Computed values

Formula  Case  Method  Remark  Result
ZrO2(001) (monoclinic, clean surface)  etch step *OH + *OH → *O + H2O(g) (H2O forming from OH and a neighbouring OH; once the site has reacted with 2 HCl), A_cell = 1.07 nm²  r2SCAN+rVV10  not checked against measurements; the product is barely a minimum; the surface is metastable, as it has a lower form  energy required to desorb the volatile reaction product 0.61 eV
SiO2(0001) (α-quartz, 9.7 geminal SiOH/nm²)  etch step (*O)2SiF2 + HF(g) + MeOH(g) → (*O)SiF3 + *OH + CH3OH(g) (HF breaking the Si-O back bond, with MeOH as the proton's relay), A_cell = 1.44 nm²  HSE06-D3(BJ)//r2SCAN+rVV10 with a ωB97M-V cluster correction  not checked against measurements; a better way to the gas may need less  energy required to desorb the volatile reaction product 0.47 eV
GaSb (110) surface, otherwise clean  reaction C(CH3)3* → H* + CH2C(CH3)2(g) (β-hydride elimination; the group's β H atom goes to a surface Sb atom that is bonded to its site) at two bonded surface atoms (Ga-C(CH3)3 and bare Sb), in-plane supercell area 1.58 nm²  HSE06-D3(BJ)//r2SCAN+rVV10  not checked against measurements  energy cost of desorbing the gaseous product from the surface 0.17 eV
diamond(111) surface with a full monolayer of H, one per top C atom  etch step (*C)2CH2 → the surface without it + CH2(g) (CH2 leaving; once the site has reacted with 1 H2), A_cell = 0.88 nm²  RPBE//r2SCAN+rVV10  r2SCAN+rVV10 missed its lab check on desorption; the path was followed in a higher electronic state  energy required to desorb the volatile reaction product -0.08 eV
Ru(10-10) with a terrace F coverage of 1.1 nm⁻²  etch step *RuO + *F → RuOF(g) (the Ru is an adatom, and takes F from the terrace), 0.92 nm² slab cell  r2SCAN+rVV10  not checked against measurements; r2SCAN+rVV10's magnetism here may be an artefact; the open-shell product is less sure  negative of the adsorption energy of the gaseous product in its most stable adsorbed form found 6.35 eV
fluorinated bixbyite Y2O3(111) at 9.3 F/nm²  etch step *YF3 + *O + HF(g) + H2O(g) → *YF3-F + *O-H + H2O(g) (HF splitting its H-F bond over YF3 and O, with H2O as the proton's relay), A_cell = 1.94 nm²  r2SCAN+rVV10  not checked against measurements; a better way to the gas may need less; the surface has many forms, and lower ones may exist  energy required to desorb the volatile reaction product 0.88 eV
monoclinic HfO2(-111) ALD starting surface with 2.3 terminal hydroxyls and 2.3 bridging hydroxyls (OH) per nm²  reaction O-Ta(NMe2)4* + H2O → O-Ta(NMe2)3(OH)* + HNMe2 (co-reactant's ligand exchange; following O-H* + Ta(NMe2)5 → O-Ta(NMe2)4* + HNMe2; the grafted Ta is bonded to one O and one OH of the surface), in-plane supercell area 1.31 nm²  r2SCAN+rVV10  not checked against measurements; includes a rearrangement after desorption  energy cost of desorbing the gaseous product from the surface -0.78 eV
β-Si3N4(0001) with NH2 and NH coverages of 6.0 and 6.0 nm⁻²  etch step (*N)2(*NH)SiCl + HCl(g) + H2O(g) → (*N)(*NH)SiCl2 + *NH + H2O(g) (HCl breaking the Si-N back bond (to *N), with H2O as the proton's relay), A_cell = 1.50 nm²  rev-vdW-DF2//r2SCAN+rVV10  not checked against measurements; a better way to the gas may need less  energy required to desorb the volatile reaction product 0.46 eV
Si(100)-(2×1):H (one H per dimer atom)  reaction Si-H* + Al(acac)3 → Si-Al(acac)2* + Hacac (ligand exchange on a hydrogen-ended surface), A_cell = 1.18 nm²  HSE06-D3(BJ)//r2SCAN+rVV10 with a ωB97M-V cluster correction  not checked against measurements; includes a rearrangement after desorption  ΔE for desorption of the volatile product -0.04 eV
GaN(0001) with Cl:Ga(top) = 3:4  etch step *GaCl + *N + HF(g) + HF(g) → *GaCl-F + *N-H + HF(g), where F is shared with Ga and Ga (HF splitting its H-F bond over GaCl and N, with a second HF as the proton's relay), initial d(N–Ga) = 1.93, 1.94, 1.95, 1.98 Å at one N site, 1.05 nm² supercell  rev-vdW-DF2//r2SCAN+rVV10  not checked against measurements; a better way to the gas may need less; other bonds change too; the polar slab has an unscreened field; the product isn't quite the equation's  desorption energy of the gaseous reaction product 0.08 eV